crystal	symmetry	system	theory	result
Mg2ZrN2	P-3m1	-3% uniaxial strain along [0001]	DFT-PBEsol	density of states within about 0.2 eV of the Fermi level 0.248 states/eV per atom; energy relative to the unstrained cell 8.227 meV/atom; uniaxial stress, positive in tension -6.612 GPa
MgZr3Ir2NiAl2	Amm2	-	WC	density of states within about 0.2 eV of the Fermi level 0.656 states/eV per atom